First-principles data

| Formula | Symmetry | Case | Functional | Remark | Result |
|---|---|---|---|---|---|
| quartz-type germanium(IV) oxide | - | Y$_{\mathrm{Ge}}$ center, charge +2, spin 3/2, about C1 symmetry, nucleus: O with 1 Ge at 1.71 Å and 1 Y at 1.98 Å, 2.96 Å from the atom with the most spin | HSE06 | a lower, rearranged state exists; a state with opposed spins is lower; the ground state is unsure | principal ¹⁷O hyperfine value (smallest in size) -0.22 MHz; principal ¹⁷O hyperfine value (middle in size) 0.36 MHz; principal ¹⁷O hyperfine value (largest in size) -7.37 MHz; core-polarization part of the isotropic ¹⁷O hyperfine coupling 2.29 MHz |
| Ca-doped GaN (P63mc, 6.25% of Ga sites substituted, 2.7×10²¹ cm⁻³) | - | periodically repeated neutral dopants, lattice constants fixed at the undoped r2SCAN values, no SOC | r2SCAN | not checked against measurements; the valence band edge is ill-defined | shift on doping of the lowest level into which the valence band edge splits (minority spin) -0.093 eV; spectral weight of the lowest level into which the valence band edge splits (minority spin) 63 %; shift on doping of the second-lowest level into which the valence band edge splits (minority spin) 0.343 eV; spectral weight of the second-lowest level into which the valence band edge splits (minority spin) 29 % |
| Mg/Hf co-doped zinc-blende AlN (25% Mg and 25% Hf, as fractions of cation sites) | - | fully relaxed, single Al$_{24}$Mg$_{12}$Hf$_{12}$N$_{48}$ SQS | r2SCAN | not checked against measurements | energy relative to the wurtzite phase 168.6 meV per formula unit |
| bare (110)-oriented tungsten surface | - | surface W atom (bonded to 10 W, and to As of the adsorbate; 0.1 Å above the adsorbate-free surface's top heavy atom) beside intact adsorbed AsH3, adsorbed at an areal density of 0.88/nm² | PBEsol ΔSCF on r2SCAN+rVV10 geometries | its lab check passed, but had no case like this; at best metastable, as a reacted form is lower | core-level W 4f7/2 binding energy (from the Fermi level, calibrated to one measured line) 31.08 eV; core-level W 4f7/2 binding-energy shift (relative to the substrate's own line) -0.31 eV |
| gallium monoarsenide (GaAs) | No. 216 | ordered alloy with Al substituting for 1 of 8 Ga atoms, Ga$_7$AlAs$_8$ (F$\bar{4}$3m), uncharged cell, pure shear stress on (111) along [11$\bar{2}$], other stresses zero | r2SCAN | - | strain energy (at 42% shear strain) 289.2 meV/atom; strain energy (at 45.5% shear strain) 321.1 meV/atom |
| EtSH adsorbed on Si(111), with one F on each top Si atom | - | intact molecule, surface coverage 0.87 nm^-2 | RPBE-D3//r2SCAN+rVV10 | not checked against measurements; an idealized termination | adsorption energy (negative if bound) -0.21 eV |
| near-interface O vacancy with added NH, for a-HfO$_2$ on a-In$_2$O$_3$ | - | depth in a-HfO$_2$ = 2.0 Å, relative to interface 1 | HSE06 | one site in one model; a lower state of another sort isn't counted; a lower structure may be missing; the passivant doesn't stay bonded at the defect; the defect moves or rebonds away from this site; a nearby site is lower; not checked against measurements | passivation reaction energy (negative if exothermic) exchanging atoms with N2 molecules and H2 molecules (Fermi level at mid-gap of amorphous In2O3) -0.99 eV; passivation reaction energy (negative if exothermic) from NH3, releasing H2 (Fermi level at mid-gap of amorphous In2O3) 0.12 eV |
| α-aluminum(III) oxide | - | Ag$_{\mathrm{Al}}$ center, M$_{tot}$ = 2 μ_B at q = 0, M$_{tot}$ = 1 μ_B at q = -1 | DD-r2SCAN | such values missed their lab check | vertical emission energy if radiative (electron capture at charge 0) 5.09 eV; vertical photoionization energy (electron release from charge -1) 7.61 eV; vertical emission energy if radiative (hole capture at charge -1) 2.53 eV; vertical photoionization energy (hole release from charge 0) 5.06 eV |